DFT results

DFT (r2SCAN) predicts that half-Heusler TiNiSn (F-43m) has a density of 7.27 g/cm³, an energy above competing phases of -144 meV/atom and a cohesive energy of 4.78 eV/atom. In the lab, it shows a density of 7.14 g/cm³ (AgAsMg type, powder, X-ray density).

DFT (r2SCAN) predicts that monoclinic Ag2Ga2SeS3 (C2) has a density of 4.93 g/cm³, an energy above competing phases of 3 meV/atom and a cohesive energy of 3.45 eV/atom.

DFT (r2SCAN) predicts that monoclinic ScO2 (C2/m) has a density of 4.04 g/cm³, an energy above competing phases of 77 meV/atom and a cohesive energy of 6.38 eV/atom.

DFT (r2SCAN) gives orthorhombic SrRhAl4 (Pmma) a density of 4.18 g/cm³, an energy above competing phases of 3 meV/atom, a cohesive energy of 4.21 eV/atom and a states at Fermi level of 0.27 per eV per atom.

DFT (r2SCAN) gives Sc2CoAl4Si2 (I4/mmm) a density of 3.52 g/cm³, an energy above competing phases of -10 meV/atom, a cohesive energy of 4.64 eV/atom and a states at Fermi level of 0.23 per eV per atom.

DFT (r2SCAN) predicts that orthorhombic SmPtGe2 (Immm) has a density of 10.30 g/cm³, an energy above competing phases of -25 meV/atom and a states at Fermi level of 0.28 per eV per atom.

hybrid DFT (HSE06) gives rhombohedral Y2GaTe (R-3m) a density of 5.67 g/cm³ and an energy above competing phases of 86 meV/atom.

r2SCAN+rVV10 gives Tb3OsCl3 (P21/m) a density of 6.85 g/cm³, an energy above competing phases of 56 meV/atom and a states at Fermi level of 0.28 per eV per atom.

DFT (r2SCAN) predicts that monoclinic LiBaBO3 (P21/c) has a density of 4.46 g/cm³, an energy above competing phases of -43 meV/atom and a cohesive energy of 5.89 eV/atom.

DFT (r2SCAN) predicts that orthorhombic Cu2SiTe2S (Cmc21) has a density of 5.37 g/cm³, an energy above competing phases of 91 meV/atom and a cohesive energy of 3.51 eV/atom.

DFT (r2SCAN) gives Rh2TiSi (I4/mmm) a density of 8.61 g/cm³, an energy above competing phases of 18 meV/atom, a cohesive energy of 6.01 eV/atom and a states at Fermi level of 0.29 per eV per atom.

r2SCAN+rVV10 gives SrMgF4 (Cmc21) a density of 3.99 g/cm³, an energy above competing phases of 16 meV/atom and a cohesive energy of 5.27 eV/atom. Experimentally, SrMgF4 (Cmcm) has a density of 3.9 g/cm³ (X-ray density, X-ray powder diffraction).